[PBEsol] Mg-Nb-Ni compound MgNb2Ni3 (P4/mmm): density of electronic states g(E) within roughly 0.2 eV on either side of the Fermi level = 0.697 states/eV per atom, GH = 60.58 GPa, E_Hill = 161.0 GPa, elastic tensor component C11 = 237.7 GPa, elastic tensor component C12 = 112.6 GPa, elastic tensor component C13 = 121.3 GPa
[LDA] Nb2Si (I4/mcm), on the lattice of Zr2Si: density of electronic states g(E) within roughly 0.2 eV on either side of the Fermi level = 0.743 states/eV per atom
[mBEEF] La-Ru-Cu compound La4RuCu (Cmmm), on the lattice of La4RuIr: density of electronic states g(E) within roughly 0.2 eV on either side of the Fermi level = 1.209 states/eV per atom
[rev-vdW-DF2] Sc-Ni-Sn compound ScNiSn (F-43m): density of electronic states g(E) within roughly 0.2 eV on either side of the Fermi level = 1.085 states/eV per atom, average Fermi velocity = 2.785 10⁵ m/s, GH = 42.04 GPa, E_Hill = 110.6 GPa, elastic tensor component C11 = 177.1 GPa, elastic tensor component C12 = 61.11 GPa
[r2SCAN+SOC] Sc-Ir-Rh compound ScIrRh6 (Fm-3m): density of electronic states g(E) within roughly 0.2 eV on either side of the Fermi level = 0.850 states/eV per atom
[r2SCAN+SOC] Sc-Pd-Ag compound ScPdAg (Cmcm), +4.5% shear strain between [010] and [100]: density of electronic states g(E) within roughly 0.2 eV on either side of the Fermi level = 0.456 states/eV per atom
[HSE06] yttrium niobium nitride YNbN2 (R-3m): density of electronic states g(E) within roughly 0.2 eV on either side of the Fermi level = 0.295 states/eV per atom, average Fermi velocity = 6.258 10⁵ m/s, GH = 156.2 GPa, E_Hill = 388.1 GPa, elastic tensor component C11 = 444.6 GPa, elastic tensor component C12 = 137.5 GPa
[SOGGA] GaSbAs2 (R-3m), on the lattice of GaAlAs2: density of electronic states g(E) within roughly 0.2 eV on either side of the Fermi level = 0.286 states/eV per atom, average Fermi velocity = 13.56 10⁵ m/s, Drude ħω_p (rms average over x, y and z) = 9.267 eV, ωp (basal plane) = 9.091 eV, Drude plasma energy ħω_p along the c axis = 9.611 eV, direction-averaged ρλ = 8.658 10⁻¹⁶ Ω m²
[HISS] Zr-Au-Ga compound ZrAuGa2 (P4/mmm), at 1.5 GPa: density of electronic states g(E) within roughly 0.2 eV on either side of the Fermi level = 0.272 states/eV per atom, average Fermi velocity = 8.434 10⁵ m/s
[r2SCAN+SOC] lanthanum aluminum silicide La2AlSi2 (Immm): density of electronic states g(E) within roughly 0.2 eV on either side of the Fermi level = 0.665 states/eV per atom
[WC] Ta-Pt compound TaPt (P4/nmm), -1.5% biaxial strain in the (100) plane: density of electronic states g(E) within roughly 0.2 eV on either side of the Fermi level = 0.479 states/eV per atom, average Fermi velocity = 5.482 10⁵ m/s
[HISS] Mo-In compound MoIn4 (Im-3m): density of electronic states g(E) within roughly 0.2 eV on either side of the Fermi level = 0.035 states/eV per atom, GH = 59.31 GPa, E_Hill = 144.1 GPa, elastic tensor component C11 = 154.5 GPa, elastic tensor component C12 = 49.14 GPa, elastic tensor component C44 = 64.20 GPa
[PBEsol+SOC] scandium zirconium sulfide Sc2ZrS4 (Cmmm): density of electronic states g(E) within roughly 0.2 eV on either side of the Fermi level = 0.441 states/eV per atom
[LDA] La2AuCu (Pm): density of electronic states g(E) within roughly 0.2 eV on either side of the Fermi level = 0.892 states/eV per atom, average Fermi velocity = 2.826 10⁵ m/s
[PBEsol] Ag2BC2 (I4/mmm): density of electronic states g(E) within roughly 0.2 eV on either side of the Fermi level = 0.345 states/eV per atom, elastic tensor component C11 = 186.6 GPa, elastic tensor component C12 = 152.6 GPa, elastic tensor component C13 = 42.02 GPa, elastic tensor component C33 = 87.68 GPa, elastic tensor component C44 = -2.89 GPa
[AM05] Ca2Co3Au (R-3m): density of electronic states g(E) within roughly 0.2 eV on either side of the Fermi level = 0.856 states/eV per atom, DOS spin polarization near EF = -57.60 %, largest single-site spin moment (m_max) = 1.363 μB
[SOGGA11] Cu2SnGeP4 (I-4): density of electronic states g(E) within roughly 0.2 eV on either side of the Fermi level = 0.502 states/eV per atom
[TM] scandium tantalum phosphide ScTaP2 (R-3m): density of electronic states g(E) within roughly 0.2 eV on either side of the Fermi level = 0.354 states/eV per atom, average Fermi velocity = 5.405 10⁵ m/s
[r2SCAN+rVV10] Sc2N (R-3m): density of electronic states g(E) within roughly 0.2 eV on either side of the Fermi level = 0.751 states/eV per atom
[WC] CaCo2GeP (I4mm): density of electronic states g(E) within roughly 0.2 eV on either side of the Fermi level = 0.713 states/eV per atom
[BLYP] Hf-V compound HfV5 (Cmmm), on the lattice of NbV5: density of electronic states g(E) within roughly 0.2 eV on either side of the Fermi level = 1.669 states/eV per atom
[r²SCAN] Cu7Sn (Fm-3m): density of electronic states g(E) within roughly 0.2 eV on either side of the Fermi level = 0.285 states/eV per atom
[PBEsol] Ir-Rh-Al compound IrRh2Al4 (Cmmm): density of electronic states g(E) within roughly 0.2 eV on either side of the Fermi level = 0.377 states/eV per atom, GH = 86.04 GPa, E_Hill = 222.9 GPa, ν_VRH = 0.296, polycrystalline longitudinal sound velocity = 6.014 km/s, speed of sound (shear waves, polycrystal) = 3.239 km/s
[r2SCAN+SOC] Ti3NbAl4 (C2) (remark: doubtful: the average over energy may be far from the value at the Fermi level itself, and can even change the other way): density of electronic states g(E) within roughly 0.2 eV on either side of the Fermi level = 0.726 states/eV per atom